{"compound": "pair of neutral Mo and W atoms in vacuum", "system": "head-on impact, CM-frame energies, lowest electronic state obtained", "method": "scalar-relativistic Hartree-Fock", "remark": "not checked against measurements; lacks spin-orbit coupling, which matters here", "distance of closest approach (at 3 eV) [Å]": 1.951, "distance of closest approach (at 10 eV) [Å]": 1.636, "distance of closest approach (at 30 eV) [Å]": 1.400, "distance of closest approach (at 100 eV) [Å]": 1.158}
{"compound": "monoclinic-phase (001) HfO2 on top of a-SiO2", "system": "O atom (bonded to 1 Si at 1.67 Å and 2 Hf at 2.12 to 2.32 Å; 3.0 Å from the defect's centre; 0.5 Å into the monoclinic HfO2 from the interface) at an O vacancy (charge 0; 1.8 Å into the monoclinic HfO2 from the interface) in a stack", "method": "HSE06 ΔSCF", "remark": "atoms' shifts narrowly missed their lab check; one small model of the interface", "core-level O 1s binding-energy shift (relative to the mean line inside the monoclinic HfO2 without the defect) [eV]": 0.96}